PET-OMAD-S (machine-learned potential) gives AgCu [R-3m] an average volume per atom of 14.2 Å³/atom.